α-cristobalite SiO2(101) with 4.9 single silanols per nm², N atom (in C3H9NSi; bonded to 2 C and Si; accepting an H bond from O) of the adsorbed product of the step O-SiMe2(NMe2)* + H → O-SiMe(NMe2)* + CH4 (earlier: SiMe2(NMe2)2 binds at O-H and loses NMe2 as HNMe2), coverage 0.61 per nm²; HSE06 ΔSCF on r2SCAN+rVV10 geometries (remark: its lab check passed, but had no case like this; the product may have lower forms); EB(N 1s) (adsorbate-free surface E_vac = 0, calibrated to one experimental line): 404.60 eV
hydroxylated monoclinic ZrO2(-111), with 4.5 bridging OH per nm², N atom (in C9H17N2Zr; bonded to 2 C and Zr, and to Zr of the surface; one of 2 alike) of the adsorbed product of the step O-H* + ZrCp(NMe2)3 → O-Zr(C5H5)(NMe2)2* + HNMe2, coverage 0.75 per nm²; HSE06 ΔSCF on r2SCAN+rVV10 geometries (remark: its lab check passed, but had no case like this; the product may have lower forms); EB(N 1s) (adsorbate-free surface E_vac = 0, calibrated to one experimental line): 402.69 eV
NH2/NH-terminated β-Si3N4(0001) with 6.0 NH2 nm⁻² and 6.0 NH nm⁻², surface N atom (bonded to 2 H and 2 Si; donating 2 H bonds to N; 1.4 Å below the adsorbate-free surface's top heavy atom) beside the adsorbed product of the step N-MoF5* + N2H4 → N-MoF4(NHNH2)* + HF (earlier: MoF6 binds at N-H and loses F as HF), adsorption density 0.67 nm⁻²; r2SCAN ΔSCF on r2SCAN+rVV10 geometries (remark: its lab check passed, but had no case like this; the product may have lower forms); EB(N 1s) (adsorbate-free surface E_vac = 0, calibrated to one experimental line): 403.13 eV; nitrogen 1s core-electron binding energy shift (ΔCEBE) from the same level in the substrate: 2.71 eV; initial-state N 1s chemical shift referenced to the substrate signal: 2.20 eV; final-state component of the N 1s CLS (referenced to the substrate line): 0.51 eV
bare TiN (100) substrate, surface N atom (bonded to 5 Ti, and to W of the adsorbate; level with the adsorbate-free surface's top heavy atom) beside intact adsorbed WF6, adsorption density 0.86 nm⁻²; PBEsol ΔSCF on r2SCAN+rVV10 geometries (remark: its lab check passed, but had no case like this); EB(N 1s) (EF = 0, calibrated to one experimental line): 397.72 eV; nitrogen 1s core-electron binding energy shift (ΔCEBE) from the same level in the substrate: 0.29 eV